Simulation summary

* MgAs4 (P41212), temperature: 300: Boltzmann equation in r²SCAN+rVV10 mean κ<sub>lat</sub> at room temperature obtained by solving the phonon Boltzmann equation with r2SCAN force constants 3.41 W/mK, lowest directional κ<sub>L</sub> at room temperature (r2SCAN, phonon BTE) 2.84 W/mK, max-to-min anisotropy ratio of the phonon thermal conductivity at room temperature from r²SCAN BTE calculations 1.30, r2SCAN BTE mode-averaged phonon linewidth normalized by frequency at room temperature 1.20 %, Wigner coherence term as a fraction of the total lattice thermal conductivity at room temperature (r2SCAN, Boltzmann transport) 4.13 %
* GaVO4 (C2/m): r²SCAN+U magnetic moment 0.0 μB per atom